First-principles data

amorphous Ga-Zn oxide (Ga:Zn = 2:1), O atom (bonded to 3 Ga; 3.05 Å from the defect) at interstitial H (charge +1; as a hydroxyl; nearest metals Ga at 2.4 Å, Ga at 2.6 Å, Zn at 2.6 Å, Ga at 2.6 Å and Zn at 3.2 Å)
functional: LAK on r2SCAN geometries
remark: such values missed their lab check; a learned potential made the glass
quadrupole coupling C_Q of ¹⁷O: 4.00 MHz

a-Ga-Zn-O (cation ratio Ga:Zn = 1:2), O atom (bonded to 1 Ga and 2 Zn; 3.69 Å from the defect) at an O vacancy (charge +2; the missing O was bonded to 1 Ga and 2 Zn; nearest metals Zn at 1.7 Å, Ga at 2.6 Å, Zn at 3.1 Å, Zn at 3.2 Å and Ga at 3.3 Å)
functional: r2SCAN meta-GGA
remark: such values missed their lab check; a learned potential made the glass
quadrupole coupling C_Q of ¹⁷O: 4.77 MHz
field-gradient asymmetry η: 0.65

a-Ga-Zn-O (cation ratio Ga:Zn = 1:1), O atom (bonded to 1 Ga and 3 Zn at 1.82 to 2.25 Å), defect-free, quenched sample 7
functional: LAK on r2SCAN geometries
remark: such values missed their lab check; a learned potential made the glass
quadrupole coupling C_Q of ¹⁷O: -3.33 MHz

a-In–Ga–Zn–O with cation ratio In:Ga:Zn = 1:4:1, O atom (bonded to 1 In, 2 Ga and 1 Zn at 1.88 to 2.40 Å), defect-free, quenched sample 5
functional: r2SCAN with semicore states
remark: such values missed their lab check; a learned potential made the glass
quadrupole coupling C_Q of ¹⁷O: -4.16 MHz

a-In–Ga–Zn–O with cation ratio In:Ga:Zn = 3:1:1, O atom (bonded to 3 In at 2.08 to 2.26 Å), defect-free, quenched sample 5
functional: r2SCAN with semicore states
remark: such values missed their lab check; a learned potential made the glass
quadrupole coupling C_Q of ¹⁷O: -3.99 MHz

a-In–Ga–Zn–O with cation ratio In:Ga:Zn = 5:1:6, O atom (neighbours In at 2.12 Å (which has 5 O), In at 2.15 Å (6 O), In at 2.21 Å (3 O); 3.06 Å from the defect) at an O vacancy with one H 2.1 Å away (charge -1; as H on metal; the missing O was bonded to 2 In and 2 Zn; the metals nearest to the vacant site are In at 1.4 Å, Zn at 2.2 Å, Zn at 2.6 Å, Zn at 2.7 Å and In at 2.7 Å)
functional: LAK on r2SCAN geometries
remark: such values missed their lab check; a learned potential made the glass; the structure isn't a minimum in HSE06; it may ionize in a larger cell; metals trap two of the electrons, and in HSE06 such forms are almost never as stable as charge +1
quadrupole coupling C_Q of ¹⁷O: 4.03 MHz
field-gradient asymmetry η: 0.42

a-In-Ga-O (cation ratio In:Ga = 1:5), O atom (bonded to 1 In and 2 Ga; to 1 In and 3 Ga without the defect; 2.66 Å from the defect) at an O vacancy holding one H (charge -1; as H on metal; the missing O was bonded to 3 Ga; nearest metals Ga at 2.0 Å, Ga at 2.2 Å, Ga at 2.2 Å, Ga at 3.4 Å and In at 3.5 Å)
functional: LAK on r2SCAN geometries
remark: such values missed their lab check; a learned potential made the glass; it may ionize in a larger cell; metals trap two of the electrons, and in HSE06 such forms are almost never as stable as charge +1
quadrupole coupling C_Q of ¹⁷O: 5.82 MHz

a-In–Ga–Zn–O with cation ratio In:Ga:Zn = 3:1:2, O atom (bonded to 2 In and 1 Zn; to 3 In and 1 Zn without the defect; 2.73 Å from the defect) at an O vacancy with one H 4.4 Å away (charge -1; as H on metal; the missing O was bonded to 3 In; the metals nearest to the vacant site are In at 1.5 Å, In at 2.2 Å, Ga at 2.5 Å, In at 2.7 Å and In at 3.5 Å)
functional: LAK on r2SCAN geometries
remark: such values missed their lab check; a learned potential made the glass; it may ionize in a larger cell; metals trap two of the electrons, and in HSE06 such forms are almost never as stable as charge +1; includes a lasting rearrangement of the glass
quadrupole coupling C_Q of ¹⁷O: 1.37 MHz

a-In–Ga–Zn–O with cation ratio In:Ga:Zn = 10:1:1, O atom (bonded to 4 In; 3.46 Å from the defect) at interstitial H (charge -1; as H on metal; nearest metals Zn at 1.8 Å, In at 1.9 Å, In at 2.9 Å, In at 3.3 Å and In at 3.4 Å)
functional: r2SCAN meta-GGA
remark: such values missed their lab check; a learned potential made the glass; the structure isn't a minimum in HSE06; usually not the lowest form at this charge
quadrupole coupling C_Q of ¹⁷O: -1.40 MHz
field-gradient asymmetry η: 0.82

a-In–Ga–Zn–O with cation ratio In:Ga:Zn = 1:3:6, O atom (bonded to 1 In, 1 Ga and 2 Zn; 3.10 Å from the defect) at an O vacancy holding one H (charge +1; as H on metal; the missing O was bonded to 1 Ga and 3 Zn; nearest metals Ga at 1.7 Å, Zn at 2.0 Å, Zn at 2.1 Å, Zn at 2.6 Å and Zn at 3.4 Å)
functional: HSE06 on r2SCAN geometries
remark: such values missed their lab check; a learned potential made the glass
quadrupole coupling C_Q of ¹⁷O: 3.66 MHz

a-In-Zn-O (cation ratio In:Zn = 1:2), O atom (neighbours Zn at 2.00 Å (which has 3 O), In at 2.11 Å (6 O), In at 2.20 Å (6 O), Zn at 2.38 Å (4 O); 2.7 Å from the defect) at an O vacancy holding two H (charge 0; as two H on metals; the missing O was bonded to 2 In and 2 Zn; nearest metals In at 2.1 Å, Zn at 2.2 Å, Zn at 2.4 Å, In at 2.8 Å and Zn at 3.0 Å)
functional: LAK on r2SCAN geometries
remark: such values missed their lab check; a learned potential made the glass; includes a lasting rearrangement of the glass
quadrupole coupling C_Q of ¹⁷O: -2.32 MHz
field-gradient asymmetry η: 0.65

amorphous In-Ga-Zn oxide (In:Ga:Zn = 2:1:3), O atom (bonded to 1 Ga and 3 Zn; to 1 Ga and 2 Zn without the defect; 2.42 Å from the defect) at interstitial H (charge -1; as H on metal; nearest metals Ga at 1.6 Å, In at 1.9 Å, Zn at 2.7 Å, Zn at 3.0 Å and Ga at 3.2 Å)
functional: r2SCAN meta-GGA
remark: such values missed their lab check; a learned potential made the glass; usually not the lowest form at this charge
quadrupole coupling C_Q of ¹⁷O: 1.63 MHz
field-gradient asymmetry η: 0.87